Computed values

Ca₂Zn₇Al (space group P4̄m2) / HSE / computed band gap Eg: 0.00 eV
Al2TeO6 (space group P-31m), +3% biaxial strain in the (11-20) plane / HSE / computed band gap Eg: 3.28 eV